compound, system, theory, remark, Arrhenius Ea for molecular desorption at 250 °C [eV], log10 of the first-order rate constant for molecular desorption in s⁻¹ at 150 °C, log10 of the first-order rate constant for molecular desorption in s⁻¹ at 250 °C, log10 of the first-order rate constant for molecular desorption in s⁻¹ at 350 °C, log10 of the first-order rate constant for molecular desorption in s⁻¹ at 450 °C
amorphous HfO2 surface bearing 6.7 OH groups per nm², "CF3C2H4SH adsorbed, supercell area of 1.19 nm²", transition-state theory on HSE06-D3(BJ)//r2SCAN+rVV10, not checked against measurements; one patch of a glass that a learned potential made, 1.03, 6.4, 8.8, 10.3, 11.5